compound, symmetry, theory, remark, highest zone-center phonon [cm-1]
dititanium carbide, "P-3m1, no. 164", SevenNet-l3i5 (machine-learned potential), without LO-TO splitting, 581
GaAl3N4, "I-42m, no. 121", DFT (PBEsol), without LO-TO splitting, 711